Simulation summary

LiPtGa in No. 194, cell parameters taken from ZrPtGa by r2SCAN+SOC → average DOS within approximately ±0.2 eV of the Fermi level 0.341 states/eV per atom
Co3CdN in No. 221 by PBEsol → lowest q = 0 optical phonon frequency ν_opt (minus sign if imaginary) 152.5 cm⁻¹
Co4Ga3Ge in No. 123 by PBEsol → volume 11.6 Å³/atom
BaSrCu2Ga2 in P-3m1 by WC → average DOS within approximately ±0.2 eV of the Fermi level 0.935 states/eV per atom